First-principles data

Task: estimate the harmonic transition-state theory on rev-vdW-DF2 result for the reaction Pt(MeCp)* + H* → Pt* + MeCpH* on Si-terminated PtSi(011) (axes b < a < c) (MeCpH: 1-methylcyclopentadiene) (remark: this method missed its lab check on barriers; the saddle is only one stage's, and another may be higher; DFT didn't follow the whole path; the saddle is mainly another motion than the bond's breaking).
Answer: base-10 logarithm of the per-site forward rate constant in s⁻¹ at 200 °C and unit coverages -7.8, base-10 logarithm of the per-site forward rate constant in s⁻¹ at 300 °C and unit coverages -4.5, base-10 logarithm of the per-site forward rate constant in s⁻¹ at 400 °C and unit coverages -2.2 and log₁₀(k_−1/s⁻¹), reverse step, per site with θ = 1 for each reacting adsorbate, T = 300 °C -1.0

Task: estimate the r²SCAN ΔSCF on HSE06 geometries result for an O atom (bonded to 1 Ga at 1.87 Å, 2 Zn at 2.04 to 2.17 Å and 1 In at 2.17 Å; 3.5 Å from the defect's centre; 4.1 Å into the amorphous InGaZnO4 from the interface) at interstitial H (charge +1; 4.7 Å into the amorphous InGaZnO4 from the interface) in a stack of amorphous Al₂O₃/amorphous InGaZnO₄ heterostructure (remark: atoms' shifts narrowly missed their lab check; one small model of the interface; includes a wider rearrangement of the stack; not converged with the cell's size).
Answer: E_B(O 1s, with defect) − E_B(O 1s, same atom without defect) 0.42 eV